DFT results

F incorporated on the O sublattice in B-tantalum(V) oxide (occupying 8f with 2 Ta neighbours at an average 1.92 Å) was studied in DD-RSH-CAM (remark: this method missed its lab check on levels), where its emission width at 300 K (hole capture at charge 0) equals 0.70 eV.
The reaction AsH2* + H* → AsH* + H2(g) (elimination from an adsorbed fragment; the group's H leaves with the other site's H) at two bonded surface atoms (Si-AsH2 and Si-H) on otherwise H-covered Si(110) (1.25 nm² cell) was studied in r²SCAN+rVV10 (remark: not checked against measurements; a spin crossing wasn't calculated; the path's product lies well above the lowest), where its reverse barrier (from the adsorbed products) equals 0.07 eV.
Within r²SCAN with half a core hole, an O atom (neighbours Zn at 1.85 Å (which has 3 O), Ga at 1.92 Å (4 O), Zn at 2.14 Å (4 O), In at 2.41 Å (6 O); 1.92 Å from the defect) at an O vacancy (charge +2; the missing O was bonded to 1 Ga and 2 Zn; nearest metals Zn at 2.0 Å, Zn at 2.0 Å, Ga at 2.6 Å, Ga at 2.9 Å and In at 3.7 Å) in amorphous InGaZnO4 (remark: such values missed their lab check; a learned potential made the glass; includes a lasting rearrangement of the glass) is found to have a shift of the onset of the O K-edge absorption (relative to the same atom without the defect) of 0.48 eV and a shift of the centroid of the O K-edge absorption (relative to the same atom without the defect) of -0.09 eV.
intralayer interstitial Fe in free-standing monolayer MoTe2 (2H phase) was studied in rev-vdW-DF2 (remark: such values missed their lab check), where its transition level above valence band (+2/+1) equals -0.54 eV, its transition level below conduction band (+2/+1) equals 1.65 eV, its transition level relative to the vacuum level (+2/+1) equals -5.62 eV, its transition level above valence band (+1/0) equals 0.37 eV, its transition level below conduction band (+1/0) equals 0.74 eV and its transition level relative to the vacuum level (+1/0) equals -4.71 eV.
The reaction O-H* + Ru(EtCp)2 → O-Ru(EtCp)* + EtCpH (Ru(EtCp)2 = bis(ethylcyclopentadienyl)ruthenium) at a full inhibitor layer of butylphosphonic acid (bound by BuPO3H2 + OH* → PC4H10O3* + H2O; 3.4 per nm²) on amorphous SiO2 with 4.1 OH per nm² (1.45 nm² cell, gas at 10 Pa) was studied in transition-state theory on rev-vdW-DF2//r²SCAN+rVV10 (remark: not checked against measurements; from a constrained structure, not a true saddle; one patch of a glass that a learned potential made; the final products' energy is unknown; the slab has a lower form; with estimated vibrations), where its log10 of the net rate per site in s⁻¹, ignoring competing reactions (150 °C) equals -89.0, its log10 of the net rate per site in s⁻¹, ignoring competing reactions (250 °C) equals -72.7 and its log10 of the net rate per site in s⁻¹, ignoring competing reactions (350 °C) equals -61.5.
Within harmonic transition-state theory on r²SCAN+rVV10//rev-vdW-DF2, the reaction N2* → 2 N* on Si/Ti-terminated C54-TiSi2(131) (axes a < b < c) (remark: the same calculation in rev-vdW-DF2 missed its lab check on barriers) is found to have a log10 of the forward rate constant in s⁻¹ (200 °C) of 6.3, a log10 of the forward rate constant in s⁻¹ (300 °C) of 7.4, a log10 of the forward rate constant in s⁻¹ (400 °C) of 8.2, a log10 of the backward rate constant in s⁻¹ (300 °C, per site at unit coverages) of -15.8 and a log10 of the reaction probability per collision from the gas (300 °C) of -2.3.
Within LAK with a full core hole on r²SCAN geometries, an O atom (neighbours In at 2.16 Å (which has 6 O), In at 2.16 Å (6 O), In at 2.22 Å (5 O), In at 2.32 Å (4 O); 3.7 Å from the defect) at an O vacancy (charge 0; the missing O was bonded to 4 In; nearest metals In at 1.7 Å, In at 2.1 Å, In at 2.5 Å, In at 2.6 Å and Ga at 3.8 Å) in amorphous In-Ga mixed oxide with a molar In-to-Ga ratio of 1:1 (convolved with a 1 eV broadening function, energies calibrated on the observed peak of ZnO) (remark: not checked against measurements; a learned potential made the glass; includes a lasting rearrangement of the glass) is found to have a peak cross-section of the O K-edge absorption (1st of 3 peaks) of 1.07 Mb, a peak cross-section of the O K-edge absorption (2nd of 3 peaks) of 0.84 Mb and a peak cross-section of the O K-edge absorption (3rd of 3 peaks) of 0.49 Mb.
Within HSE06 on r²SCAN geometries, an O atom (bonded to 4 Zn at 1.89 to 1.96 Å) in amorphous In-Zn mixed oxide with a molar In-to-Zn ratio of 1:3 (non-defective cell, melt-quench realization 4) (remark: such values missed their lab check; a learned potential made the glass) is found to have a quadrupole coupling C_Q of ¹⁷O of -0.78 MHz.
CrB-type CaSi [Cmcm] (r2SCAN structure, axes c < a < b) was studied in HSE06, where its product ρλ of resistivity and mean free path (constant mean free path, along a) equals 32.1 ×10⁻¹⁶ Ω m², its product ρλ of resistivity and mean free path (constant mean free path, along b) equals 55.5 ×10⁻¹⁶ Ω m², its product ρλ of resistivity and mean free path (constant mean free path, along c) equals 23.8 ×10⁻¹⁶ Ω m² and its product ρλ of resistivity and mean free path (constant mean free path, from the conductivity's mean over directions) equals 32.9 ×10⁻¹⁶ Ω m².
The reaction CoCp2 → Co(C5H5)* + C5H5* (CoCp2 = bis(cyclopentadienyl)cobalt) at a full inhibitor layer of butanethiol (bound by BuSH → C4H9S* + ½ H2; 6.1 per nm²) on Cu (111), bare (in-plane cell area 1.48 nm²) was studied in optB88-vdW//r²SCAN+rVV10 (remark: not checked against measurements; a surface atom is drawn up, over an unknown barrier; from a constrained structure, not a true saddle), where its transition-state energy (relative to the separated reactants) equals 2.59 eV, its activation barrier (from the adsorbed state) equals 3.09 eV and its shift of the transition-state energy by the inhibitor (inhibited less uninhibited surface, each at its best site) equals 1.97 eV.
tetragonal (P42/nmc) ZrO2 co-doped with Gd on 12.5% and Ge on 6.25% of the cation sites, with compensating vacancies on 3.12% of the O sites (no applied stress, one SQS realization with cell contents Zr26Gd4Ge2O62) was studied in r²SCAN+rVV10 (remark: the tetragonal cell is distorted, and is tetragonal only on average), where its density equals 6.311 g/cm³ and its effective polar phonon frequency equals 256 cm-1.
Within a collision-limit estimate on ωB97M(2)//PBE0-D3(BJ), the gas-phase reaction In(mmp)3 → In(mmp)2 + mmp (mmp: 1-methoxy-2-methyl-2-propoxo) (remark: not checked against measurements) is found to have a log10 of an upper bound on the high-pressure rate constant in s⁻¹ (200 °C) of -19.3, a log10 of an upper bound on the high-pressure rate constant in s⁻¹ (300 °C) of -12.1 and a log10 of an upper bound on the high-pressure rate constant in s⁻¹ (400 °C) of -7.1.